Computed values

DFT-PBEsol run on Zn3S2Se (P2_1), P replacing S (site 1 of 2), 1-in-8 replacement finished: cell parameter a = 5.404 Å, b = 5.410 Å, cell parameter along the c axis = 8.743 Å, average distance from the impurity site to the 4 nearest atoms = 2.307 Å, per-atom volume change ΔV/V0 = 0.061 %
DFT-PBEsol run on La3YO6 (Cm), N replacing O (site 5 of 6), 8.33% N doping finished: total spin moment ms of the cell = 1 μB
PBE+D3(BJ) run on chalcopyrite ZnGeP2 (I-42d), neutral Zn-on-Ge antisite defect, 32 atoms per supercell, pure elements as reference (remark: doubtful: it includes the strain energy of another functional's geometry) finished: formation energy E_f = 1.16 eV
rev-vdW-DF2 run on HfZrO4, (010) film, about 10 Å thick (on the ordered crystal's own axes), with Se for the outermost O finished: ionization energy = 6.66 eV
DFT-PBEsol run on Al2Cu, (101) film, about 10 Å thick, with Ru for the outermost Cu finished: density of states within about 0.2 eV of the Fermi energy = 0.387 states/eV per atom
DFT-r2SCAN run on In4AlP3As2 (R3m) finished: calculated widest band gap in the vicinity of the Fermi level = 0.894 eV, calculated HOMO-LUMO gap = 0.894 eV
AM05 run on wurtzite AlP, (11-20) facet, slab thickness = 3.9 Å finished: ionization energy = 5.80 eV
DFT-PBEsol run on AlGa3As4 (Pm-3m) (remark: doubtful) finished: density of states within about 0.4 eV of the Fermi energy = 0.469 states/eV per atom
HSE06@PBE run on SnO2 (I-42d), (110) facet, slab thickness = 8.3 Å finished: E_vac − E_CBM = 6.31 eV; vs measured: SnO2 (P42/mnm): electron affinity = 4.8 eV
PBE+D3(BJ) run on W2ReMoS7Se (Pm) finished: cell volume per atom = 17.6 A^3/atom
PBE+D3 run on InAlO3 (R3m), (11-20) facet, slab thickness = 9.7 Å finished: ionization energy = 5.68 eV
DFT-r2SCAN run on GaN, (001) film, about 8 Å thick, with Ti for the outermost Ga finished: vacuum work function = 2.15 eV